Simulation summary

According to DD-PBE0 on HSE06 geometries, Ga on As's site next to Te on As's site in zinc-blende GaAs (F-43m) (charge 0, spin 1/2, about Cs symmetry, nucleus: As with 4 Ga at 2.43 to 2.49 Å, 3.96 Å from the atom with the most spin, mean of 2 alike) has a ⁷⁵As NQCC of -20.8 MHz and an atomic spin population (Voronoi partitioning) of 0.027 electrons.